Simulation summary

r2SCAN molecular dynamics predicts that the recoil ejection of Br from the surface of aminated monoclinic HfO2(001), with 3.8 bridging NH2 and 3.8 bridging OH per nm², then modified (NH2 replaced by Br: 0.9 per nm²) (T = 0 K, cell area A = 1.06 nm², E_recoil = 5.912 eV, outward and ⊥ surface, Br bound to 1 surface Hf, height −0.19 Å relative to the topmost atom, single trajectory) has a magnetic moment within the Br's atomic spheres (at 14.8 fs) of 0.00 μB, a magnetic moment within the Br's atomic spheres (at 28.3 fs) of 0.00 μB, a magnetic moment within the Br's atomic spheres (at 43.3 fs) of 0.00 μB, a magnetic moment within the Br's atomic spheres (at 58.3 fs) of 0.00 μB, a magnetic moment within the Br's atomic spheres (at 76.3 fs) of 0.00 μB and a magnetic moment within the Br's atomic spheres (at 92.8 fs) of 0.00 μB.